r2SCAN+rVV10 predicts that a free-standing (001) film of 6 cation layers cut from polar orthorhombic (Pca21) HfO2 (polar axis c, 1×2 cell, with 2 × (OH⁻ added on the positive face and H⁺ added on the negative face), doped with 2 La for Hf and 1 O vacancy per 52 Å² cell, dopants in the middle layers) (remark: not checked against measurements; the doped film is only metastable) has a solution energy E_sol of La from hexagonal La2O3, with release of monoclinic HfO2 of 0.189 eV per La.

r2SCAN+rVV10 predicts that a freestanding Hf0.5Zr0.5O2 membrane with (001) faces and 6 cation layers, derived from the polar oIII polymorph (Pca2_1) (polar axis c, Hf and Zr in alternate planes, 1×2 cell, with 2 × (OH⁻ added on the positive face and H⁺ added on the negative face), doped with 1 La for Hf and 1 interstitial H per 53 Å² cell, dopants in the outermost cation layer at the polarization's positive face) (remark: not checked against measurements) has an energy to dissolve hexagonal La2O3 along with H2O in the host and precipitate monoclinic HfO2 of -1.954 eV per La.

one-shot HSE06 on r2SCAN+rVV10 orbitals and geometries gives a free-standing (-111) slab of monoclinic (P21/c) ZrO2 with 6 cation layers (bare, doped with 1 La for Zr and 1 interstitial H per 44 Å² cell, dopants in the outermost cation layer) (remark: not checked against measurements) an energy to dissolve hexagonal La2O3 along with H2O in the host and precipitate monoclinic ZrO2 of -1.736 eV per La.